Simulation summary

Calculations on a tungsten interstitial in hexagonal GaN (net spin moment: 0 μB for charge +4, 1 μB for charge +3, metastable defect configuration for charge +3) with DFT (r2SCAN) yield a mass-weighted structural difference ΔQ = (Σ m_i ΔR_i²)^½ between charge states +4 and +3 of 3.82 amu^½ Å and a max. atomic displacement, +4/+3 of 0.19 angstrom. With DD-r2SCAN, we obtain for a vacancy of Hf in monoclinic HfO2 (P21/c) (net spin 1 μB at charge +1 and 0 μB at charge 0) (remark: the same atoms are lower as another defect) a mass-weighted structural difference ΔQ = (Σ m_i ΔR_i²)^½ between charge states +1 and 0 of 3.17 amu^½ Å and a max. atomic displacement, +1/0 of 0.20 angstrom. With HISS, we obtain for Br on O's site in α-quartz SiO2 (P3221) (net spin 0 μB at charge +1 and 1 μB at charge 0) a mass-weighted structural difference ΔQ = (Σ m_i ΔR_i²)^½ between charge states +1 and 0 of 5.29 amu^½ Å and a max. atomic displacement, +1/0 of 0.89 angstrom. With HISS, we obtain for Au on Si's site next to interstitial F in diamond cubic Si (Fd-3m) (net spin 2 μB at charge 0 and 1 μB at charge -1) (remark: it has rearranged away from the named sites; the spin is unsure) a mass-weighted structural difference ΔQ = (Σ m_i ΔR_i²)^½ between charge states 0 and -1 of 7.37 amu^½ Å and a max. atomic displacement, 0/-1 of 0.81 angstrom. Calculations on Re on Si's site in β-Si3N4 (P63/m) (net spin 1 μB at charge -4 and 2 μB at charge -5, in a metastable form at charge -4) with DD-r2SCAN (remark: one charge is never the lowest (negative U); a lower electronic state was found; an unsure charge correction) yield a mass-weighted structural difference ΔQ = (Σ m_i ΔR_i²)^½ between charge states -4 and -5 of 1.29 amu^½ Å and a max. atomic displacement, -4/-5 of 0.08 angstrom. Calculations on tellurium incorporated on the oxygen sublattice in monoclinic ZrO₂ (O site with 4 Zr ligands, mean bond length 2.21 Å, net spin moment 1 μB when the charge is +3 and 0 μB when it is +2, metastable geometry at charge +2) with HISS (remark: it has rearranged away from the named sites; one charge is never the lowest (negative U)) yield a mass-weighted structural difference ΔQ = (Σ m_i ΔR_i²)^½ between charge states +3 and +2 of 3.36 amu^½ Å and a max. atomic displacement, +3/+2 of 0.27 angstrom. With HISS, we obtain for Mn on Si's site in 4H-SiC (P63mc) (on the hexagonal site of Si, net spin 4 μB at charge -1 and 5 μB at charge -2) a mass-weighted structural difference ΔQ = (Σ m_i ΔR_i²)^½ between charge states -1 and -2 of 0.64 amu^½ Å and a max. atomic displacement, -1/-2 of 0.08 angstrom. With DFT (r2SCAN), we obtain for a missing indium atom in monoclinic InGaZnO₄ (No. 10) (ordered cation arrangement, at the In site with 6 O nearest neighbours, mean distance 2.19 Å, net magnetization 2 μB in charge state -1 and 1 μB in charge state -2) (remark: one charge is never the lowest (negative U)) a mass-weighted structural difference ΔQ = (Σ m_i ΔR_i²)^½ between charge states -1 and -2 of 1.22 amu^½ Å and a max. atomic displacement, -1/-2 of 0.06 angstrom. Calculations on iron incorporated on the aluminum sublattice in corundum (Al₂O₃) (net spin moment: 2 μB for charge +1, 3 μB for charge 0, metastable defect configuration for charge 0) with DD-r2SCAN (remark: a lower electronic state was found) yield a mass-weighted structural difference ΔQ = (Σ m_i ΔR_i²)^½ between charge states +1 and 0 of 1.35 amu^½ Å and a max. atomic displacement, +1/0 of 0.17 angstrom. With hybrid DFT (HSE06), we obtain for interstitial H near the interface of amorphous Al2O3 on amorphous InGa3Zn2O8 (4.0 Å into the amorphous InGa3Zn2O8 from interface 1, bonded to 1 O at charge +1, bonded to 1 Ga + 1 Zn at charge -1) (remark: one site in one model; one charge is only metastable; the glass itself may hold the carrier; includes a wider rearrangement of the stack; this method missed its lab check; includes rebonding) a mass-weighted atomic displacement on charge capture or emission, ΔQ (+1/-1) of 15.1 amu^½ Å. Calculations on Bi on In's site in bixbyite In2O3 (Ia-3) (on the In site with 6 O neighbours at a mean 2.19 Å, net spin 1 μB at charge +1 and 0 μB at charge 0) with DFT (r2SCAN) yield a mass-weighted structural difference ΔQ = (Σ m_i ΔR_i²)^½ between charge states +1 and 0 of 1.31 amu^½ Å and a max. atomic displacement, +1/0 of 0.09 angstrom. With DFT (r2SCAN), we obtain for a zinc interstitial in zinc-blende SiGe (alloy with ordered site occupancy, spin-only moment 0 μ_B at charge state +2, 1 μ_B at charge state +1) (remark: one charge would lose its carrier to a band) a mass-weighted structural difference ΔQ = (Σ m_i ΔR_i²)^½ between charge states +2 and +1 of 0.44 amu^½ Å and a max. atomic displacement, +2/+1 of 0.01 angstrom.